PtV2S6 in C2/m, no. 12, at 6 GPa | HSE06+D3(BJ) | computed band gap 0.0 eV
Y2Co4SiGe in Amm2, spins alternating (110) planes | PBEsol | DOS within ~0.4 eV of E_F 0.740 states/eV per atom